| Formula | Symmetry | System | Functional | Remark | Result |
|---|---|---|---|---|---|
| Ru(0001) with a quarter monolayer of atomic oxygen adsorbed at hcp hollows in a (2×2) arrangement | - | Cl atom (in Cl4W; bonded to W, and to 2 Ru of the surface; Cl-W 2.57 Å, Cl-surface Ru 2.51 to 2.62 Å) of reacted WCl6 (split into Cl4W (on O and Ru) and 2 × Cl (on Ru)), adsorbed at an areal density of 0.99/nm² | r2SCAN+rVV10 | other products may be lower | vertical position with respect to the top non-H surface atom prior to adsorption 1.0 Å |
| diamond-cubic Ge | Fd-3m | sulfur–fluorine complex (S<sub>Ge</sub>–F<sub>i</sub>), lowest-energy structure taken separately for each charge | DFT-HSE06 | - | E(+/−) - E<sub>VBM</sub> 0.72 eV; rate of change with pressure of E<sub>T</sub> − E<sub>V</sub> for the (+1/-1) level -1 meV/GPa; d(E<sub>C</sub> − E<sub>T</sub>)/dp, +1/-1 level 53 meV/GPa |
| monoclinic HfO<sub>2</sub> | - | aluminum–sulfur complex (Al<sub>Hf</sub>–S<sub>O</sub>), charge -1, on the O site with 4 Hf at 2.14 to 2.25 Å, atom: S with 1 Al at 2.24 Å, 3 Hf at 2.48 to 2.54 Å and 5 O at 2.72 to 2.85 Å, part of the defect | r2SCAN ΔSCF | such values missed their lab check, which had only other elements | S 2p core-level binding energy shift relative to substitutional S on the O site in charge state 0 0.12 eV; initial-state S 2p binding-energy shift with respect to the S_O defect with charge 0 0.02 eV; final-state contribution to the S 2p core-level shift relative to S on the O site in charge state 0 0.10 eV |
| Fe adatom on adsorbate-free, siloxane-terminated α-quartz SiO<sub>2</sub>(0001), single-adatom limit | - | - | transition-state theory on r2SCAN+rVV10 | this method missed its lab check on barriers; a lower route may have been missed; the prefactor is assumed, and may be tenfold off; only a scale, as the barrier is under 3 kT | k<sub>hop</sub>,2 per path, second-easiest direction (T = 400 °C) 1.2e+12 s⁻¹ |
| Rh(CH<sub>2</sub>CHCH<sub>2</sub>)(CO)<sub>2</sub>* dissociation to Rh(CH<sub>2</sub>CHCH)(CO)<sub>2</sub>* + H* on CH<sub>2</sub>CHCH<sub>2</sub>/Rh(211) with 1.9 CH<sub>2</sub>CHCH<sub>2</sub> species/nm² | - | simulation cell of 1.07 nm² in the surface plane | RPBE//rev-vdW-DF2 | - | transition-state energy relative to the gas-phase reactant -0.52 eV; ΔE<sub>a</sub>,app (covered − clean), with gas-phase reference states 1.34 eV |
| CH<sub>3</sub>CH(CH<sub>3</sub>)NH* → CH<sub>3</sub>CH(CH<sub>3</sub>)N* + H* on the Al-terminated NiAl(100) surface | - | - | r2SCAN+rVV10//rev-vdW-DF2 | not checked against measurements | reaction energy for separately adsorbed reactants and products 0.36 eV |
| elementary step Ti(CH<sub>3</sub>CH(CH<sub>3</sub>)O)4(ads) → Ti(CH<sub>3</sub>CH(CH<sub>3</sub>)O)3(ads) + CH<sub>3</sub>CH(CH<sub>3</sub>)O(ads) on the Si/Ti termination of Ti<sub>5</sub>Si<sub>3</sub>(0001) | - | - | rev-vdW-DF2 | this method puts whole depositions too far uphill; the program warned about an electronic state | reaction energy for separately adsorbed reactants and products -1.67 eV |
| elementary step HCOOH* → HCO* + OH* over Mo(110) at a (Cp) precoverage of 2.3 per nm² | - | simulation cell of 1.75 nm² in the surface plane | RPBE//rev-vdW-DF2 | any barrier to entering the layer is left out | transition-state energy relative to the gas-phase reactant -0.17 eV |